Compound  Symmetry  Method  Remark  Bulk modulus B [GPa]  lab value
CaTlN  P4/nmm  r²SCAN  -  64  -
Mg3Cu6Al2Ga  C2/m  r²SCAN  -  102  -
Sr4PbTe5  I4/mmm  PBEsol  -  37  -
CsBrCl2  R-3m  PET-MAD-S 1.6 (machine-learned potential)  -  12  -
LiLu2NbO6  R3  MACE-MPA-0 (machine-learned potential)  -  93  -
KBaP  F-43m  PET-OMat-S (machine-learned potential)  -  23  -
CaHfSi2O7  C2  PBEsol  -  145  -
YPdAl2  Cmcm  SevenNet-l3i5 (machine-learned potential)  -  96  -
Zr4NbV3W4  P2/m  PET-OMAD-S (machine-learned potential)  -  162  -
ordered Al0.75Ga0.25N  Cm  PBEsol  -  199  -
MgAl2GeN4  I-42m  PBEsol  -  180  -
B6SbP5  P31m  PBEsol  -  157  -
CsK2Cu3As2  R-3m  PET-OMat-S (machine-learned potential)  -  23  -
TiNbSi2As2  P4mm  HSE06  -  157  -
In7P2As2Sb3  R3m  PET-OMat-S (machine-learned potential)  -  43  -
NiSbAs  P21/c  PET-OMAD-S (machine-learned potential)  -  106  -
IrPtGe  P-62m  PBEsol  -  238  -
Hg2AgAlS4  I-42m  PET-OMAD-S (machine-learned potential)  -  64  -
Zn2HfTiO6  R3  SevenNet-l3i5+D3(BJ) (machine-learned potential)  -  189  -
LiCuC2  P4/mmm  HSE06  -  52  -
ZrGeO4  I41/amd  optPBE-vdW  -  190  ZrGeO4 (I41/a): bulk modulus = 238 GPa
NiPdGaAl  F-43m  SevenNet-l3i5 (machine-learned potential)  -  141  -
TlInMo2O8  P-3m1  PBEsol  -  36  -
HfPt2Ga  P63/mmc  PET-MAD-S 1.6 (machine-learned potential)  -  174  -
Ag4Sn  C2/m  PET-MAD-S 1.6 (machine-learned potential)  doubtful  76  -
NbGa  Cmcm  HSE06  -  170  -
HgZnS2  P3m1  PET-OMAD-S (machine-learned potential)  -  65  -
TiSi3C4  P-4m2  GFN1-xTB (tight binding)  -  185  -
HfTiNbGe  P4mm  PBEsol  -  142  -
AgCoSeS  Cm  MACE-MPA-0+D3(BJ) (machine-learned potential)  -  68  -
SrH2CdO2Cl2  P3m1  MACE-MPA-0 (machine-learned potential)  -  30  -
Tl3In5S4  P3m1  HSE06  -  19  -